Within AFQMC on cohesion (against r2SCAN), CsO2Sb (space group C2/c) is found to have a correction by AFQMC to the cohesive energy of 0.04 eV per atom.
Within AFQMC on cohesion (against r2SCAN), SrAg2O2 (space group I41/amd) is found to have a correction by AFQMC to the cohesive energy of -0.08 eV per atom.
zinc-blende BeS (space group F-43m) was studied in AFQMC on cohesion (against r2SCAN+rVV10), where its correction by AFQMC to the cohesive energy equals -0.14 eV per atom.
wulfenite (PbMoO4) (space group I41/a) was studied in AFQMC on cohesion (against r2SCAN), where its correction by AFQMC to the cohesive energy equals 0.07 eV per atom.
ClPSi3 (space group P2_1/m) was studied in AFQMC on cohesion (against r2SCAN+rVV10), where its correction by AFQMC to the cohesive energy equals -0.02 eV per atom.
BaMgO2 (space group P3_121) was studied in AFQMC on cohesion (against r2SCAN), where its correction by AFQMC to the cohesive energy equals -0.09 eV per atom.
Within AFQMC on cohesion (against r2SCAN), Mg2O3Zn (space group Immm) is found to have a correction by AFQMC to the cohesive energy of -0.04 eV per atom.
As2BGa (space group I-42d) was studied in AFQMC on cohesion (against r2SCAN+rVV10), where its correction by AFQMC to the cohesive energy equals -0.14 eV per atom.